Calculated properties

According to DFT-r2SCAN, an O interstitial (O_i) in alpha-quartz silicon dioxide (charge -2, C1 symmetry) has a shortest defect bond length d_O-Si from a single-k-point calculation in the 72-site supercell of 1.655 Å and a net μ_spin of 0 μB.